With HSE06 on r²SCAN geometries, we obtain for a Ga atom (bonded to 4 O; 3.83 Å from the defect) at interstitial H (charge +1; as a hydroxyl; nearest metals Ga at 2.4 Å, Ga at 2.6 Å, Zn at 2.7 Å, Zn at 2.9 Å and In at 3.2 Å) in InGaZnO₄ (amorphous, low density, 4.75 g/cm³) (remark: such values missed their lab check; a learned potential made the glass) a ⁷¹Ga NMR quadrupolar coupling parameter C_Q of 24.6 MHz.